Calculated properties

bare Rh(111), surface Rh atom (bonded to H and 9 Rh, and to B of the adsorbate; 0.1 Å above the adsorbate-free surface's top heavy atom; one of 3 alike) beside intact adsorbed BH3, coverage 1.01 per nm² / r²SCAN on r²SCAN+rVV10 geometries / Q_Bader of Rh (ground state): -0.03 e / Rh Bader charge (core-hole state, incl. hole charge): -0.14 e